Computed values

(001)-oriented ferroelectric KNbO3 film (P4mm) sandwiched between short-circuited VN(001) electrodes, 17 cation planes thick, ending in KO, rock-salt VN strained to fit the film, started as one domain, polarity named as it started by LDA on r²SCAN+rVV10 geometries (remark: the same calculation in HSE06 missed its lab check; the film split into two opposed domains, so its polarization and field are only means; carriers spilled into the film in r2SCAN+rVV10, so barriers and fields reflect a pinned band edge, not the interface; rough, as the potential in the film isn't linear) -> electron barrier (interface that the polarization points away from) -0.55 eV, electron barrier (interface that the polarization points toward) -0.58 eV, hole barrier (interface that the polarization points away from) 2.03 eV, hole barrier (interface that the polarization points toward) 2.05 eV
a shorted capacitor of polar (Pca21) Hf0.5Zr0.5O2 (111) between Rh(111) electrodes, 6 cation planes thick, ordered alloy, fcc Rh strained to fit the film, abrupt single-domain model, polarization counted from cubic fluorite, with 1/2 O removed for each outermost cation at its top interface, polarized toward the top interface by LDA on r²SCAN+rVV10 geometries (remark: the same calculation in HSE06 missed its lab check) -> electron barrier (interface that the polarization points away from) 1.68 eV, electron barrier (interface that the polarization points toward) 1.56 eV, hole barrier (interface that the polarization points away from) 2.29 eV, hole barrier (interface that the polarization points toward) 2.41 eV